Simulation summary

DD-PBE0 on HSE06 geometries predicts that the vacancy–silicon complex (V(Al)–Si(Al)) in corundum (Al2O3) (charge 0, spin 1, about C1 symmetry, nucleus: Al with 6 O at 1.80 to 2.07 Å, 1.94 Å from the atom with the most spin, mean of 2 alike) (remark: the isotropic part lacks core polarization) has an a_iso(²⁷Al) of -8.07 MHz and a ²⁷Al dipolar hyperfine coupling b (A∥ = a_iso + 2b) of 0.71 MHz.